{"compound": "HfGeSe3S", "system": "2D form", "method": "DFT-PBE", "remark": "doubtful: the cell and its end members may not have kept one structure", "energy of mixing from Ge2Se3S and Hf2Se3S as such sheets [meV/atom]": 67.64}